Formula; Symmetry; Theory; Result
TaNbZn; Cmme, No. 67; r²SCAN; "interband contribution to ε2 at 0.5 eV 100; interband contribution to ε2 at 0.75 eV 80; interband contribution to ε2 at 1 eV 51; interband contribution to ε2 at 1.25 eV 30; interband contribution to ε2 at 1.5 eV 24; interband contribution to ε2 at 2 eV 23"
Mg2Ge; P4/nmm, No. 129; r²SCAN; average volume per atom 20.3 Å^3/atom